DFT results

## BaTiNiP2 (space group I-4m2)
r2SCAN results
bulk over shear modulus: 1.89
longitudinal sound speed: 5.06 km/s
transverse sound speed: 2.82 km/s
mean sound speed: 3.14 km/s
Debye temperature: 343 K
minimum lattice thermal conductivity: 0.80 W/(m K)

## In2EuAs2 (space group P6_3/mmc)
r2SCAN+rVV10 results
bulk over shear modulus: 1.69
longitudinal sound speed: 3.87 km/s
transverse sound speed: 2.23 km/s
mean sound speed: 2.47 km/s
Debye temperature: 244 K
minimum lattice thermal conductivity: 0.51 W/(m K)